Simulation summary

[HSE06 hybrid DFT] B2C8CuN8 (C2/m, no. 12): theoretical smallest direct gap = 4.82 eV
[r2SCAN meta-GGA] MgZr2TiC (P4/mmm): number of 4d electrons per zirconium atom in filled states = 3.2, mean energy of the filled zirconium 4d states measured from the Fermi level = -1.82 eV, number of 3d electrons per titanium atom in filled states = 2.8, mean energy of the filled titanium 3d states measured from the Fermi level = -1.57 eV, number of 2p electrons per carbon atom in filled states = 3.4, mean energy of the filled carbon 2p states measured from the Fermi level = -3.32 eV
[HSE06 hybrid DFT] mercury cadmium telluride HgCdTe2 (Pnma, no. 62): theoretical smallest direct gap = 1.18 eV, theoretical SOC-corrected band gap = 1.03 eV, theoretical minimum direct band gap with spin-orbit coupling = 1.03 eV
[r2SCAN meta-GGA] Pt2RhSb (Cmmm): interband part of Im ε(ω) at a photon energy of 0.5 eV = 37, interband part of Im ε(ω) at a photon energy of 0.75 eV = 26, interband part of Im ε(ω) at a photon energy of 1 eV = 25, interband part of Im ε(ω) at a photon energy of 1.25 eV = 29, interband part of Im ε(ω) at a photon energy of 1.5 eV = 32, interband part of Im ε(ω) at a photon energy of 2 eV = 36